Computed values

When a Zn atom (bonded to 4 O at 1.95 to 2.03 Å) in underdense amorphous InGaZnO₄ of density 5.24 g/cm³ (pristine structure from quench run 5) is calculated with HSE06 on r²SCAN geometries (remark: such values missed their lab check; a learned potential made the glass), the ⁶⁷Zn quadrupole coupling constant (C_Q) is -13.6 MHz.
When a Zn atom (bonded to 5 O; to 4 O without the defect; 3.04 Å from the defect) at interstitial H (charge -1; as a hydroxyl; nearest metals Ga at 2.5 Å, Ga at 2.6 Å, Zn at 2.7 Å, Zn at 2.7 Å and Zn at 3.0 Å) in a-InGaZnO (In:Ga:Zn = 2:1:2) is calculated with LAK on r²SCAN geometries (remark: such values missed their lab check; a learned potential made the glass; it may ionize in a larger cell; metals trap two of the electrons, and in HSE06 such forms are almost never as stable as charge +1; includes a lasting rearrangement of the glass), the ⁶⁷Zn quadrupole coupling constant (C_Q) is -23.6 MHz.
When a Zn atom (bonded to 4 O; 3.90 Å from the defect) (the higher in coupling of 2 such) at interstitial H (charge -1; as H on metal; nearest metals Zn at 1.6 Å, Zn at 1.7 Å, Zn at 2.4 Å, Zn at 2.6 Å and Zn at 3.1 Å) in amorphous In-Zn-O with In:Zn = 1:5 is calculated with r2SCAN (remark: such values missed their lab check; a learned potential made the glass; usually not the lowest form at this charge), the ⁶⁷Zn quadrupole coupling constant (C_Q) is -16.5 MHz and the asymmetry parameter of the nuclear quadrupole interaction is 0.81.
We ran LAK on r²SCAN geometries on a Zn atom (bonded to 5 O at 1.93 to 2.30 Å) in amorphous In-Zn-O with In:Zn = 2:1 (pristine structure from quench run 1) (remark: such values missed their lab check; a learned potential made the glass) and found that its ⁶⁷Zn quadrupole coupling constant (C_Q) is 24.2 MHz.
When a Zn atom (bonded to 4 O; 2.97 Å from the defect) at an O vacancy holding two H (charge 0; as two H on metals; the missing O was bonded to 3 In and 1 Zn; nearest metals In at 2.1 Å, Zn at 2.1 Å, In at 2.2 Å, In at 2.6 Å and Zn at 2.9 Å) in amorphous In-Zn-O with In:Zn = 1:3 is calculated with HSE06 on r²SCAN geometries (remark: such values missed their lab check; a learned potential made the glass), the ⁶⁷Zn quadrupole coupling constant (C_Q) is 13.9 MHz.